First-principles data

r²SCAN+rVV10 predicts that Ge3S2SeSnTe (Pm, monoclinic) (superlattice with a 1 + 1 repeat) has a hole mass (harmonic mean over directions) of 0.938 m_e.